First-principles data

PBEsol predicts that neutral antisite Sb on the Te sublattice (site 1 of 4) in PbSb4Te7 (P-3m1, No. 164) (36-atom cell, chemical potentials of the pure elements) (remark: doubtful: it includes the strain energy of another functional's geometry) has a defect formation energy of 0.68 eV. LDA gives the (11-20) surface plane of HfSiC2 (R3m, No. 160) (8.2 Å thick) a VBM depth below vacuum of 3.84 eV. PBE gives a neutral Ba vacancy in Ba2ScTaO6 (P4/mmm, No. 123) (30-atom cell, chemical potentials of the pure elements) a defect formation energy of 8.01 eV. HSE06@PBE gives a (11-20) film of Ga2AlAs3 (about 8 Å thick ({110} on the underlying cubic axes), with Sb for the outermost As) a calculated Eg of 1.04 eV. PBEsol gives TaVSe8 (P422, No. 89) (remark: doubtful: it includes the strain energy of another functional's geometry) a formation energy from the elements of -0.48 eV per atom. PBE+D3(BJ) gives the (10-10) surface plane of ZnO (zinc(II) oxide) (8.4 Å thick) a calculated Eg of 1.06 eV. As measured, bulk ZnO (wurtzite, P63mc) has a band gap of 3.2 eV. MACE-MPA-0 (machine-learned potential) gives In2PSb (R3m, No. 160) (remark: without LO-TO splitting) a top zone-centre optical mode of 277 cm^-1. MACE-MPA-0 (machine-learned potential) predicts that a neutral Li interstitial in Li8PbO6 (octalithium plumbate) (R-3, No. 148) (30-atom cell, chemical potentials of the pure elements) (remark: doubtful) has a defect formation energy of -0.58 eV. PBE predicts that a Sr-on-K substitution in high-pressure rhombohedral KO3Cl (sublattice concentration 1/7) has a largest on-site spin moment of 0.194 μB. PBEsol predicts that the (100) surface of TiMoN (Imma) (4.1 Å film) has an E_surf of 2.21 J/m². PBE gives the (110) surface plane of PtCuAl4 (Cmme, No. 67) (8.9 Å thick) an electronic density of states near the Fermi level (within about 0.2 eV) of 0.419 states/eV per atom. rev-vdW-DF2 gives an I-on-Se substitution (site 4 of 4) in a sheet of GeSb2Se4 (sublattice concentration 1/16) (remark: doubtful) a total spin magnetic moment of the cell of 0.373 μB and a largest on-site spin moment of 0.014 μB. PBE+SOC predicts that a thin (110)-oriented layer of BeNi (~11 Å thick, outermost Be replaced by Ga) has a work function Φ of 3.97 eV. r2SCAN+D3(BJ) predicts that a sheet of CdSiS3 (P3m1) (1 layer) (remark: doubtful: it includes the strain energy of another functional's geometry) has a cleavage energy Ecl of 0.40 J/m². PBEsol predicts that the (110) surface plane of Ta5As4 (I4/m, No. 87) (20.8 Å thick) has a work function Φ of 4.07 eV. MACE-MPA-0 (machine-learned potential) gives Ga3Sc2AlN6 (P31m, No. 157) a C44 of 62.15 GPa, a Poisson's ratio (Voigt–Reuss–Hill average) of 0.298, a longitudinal sound velocity vl (polycrystalline) of 7.143 km s⁻¹, a transverse elastic wave velocity in the polycrystal of 3.834 km s⁻¹ and an elastic-constant Debye temperature TD of 551.3 K.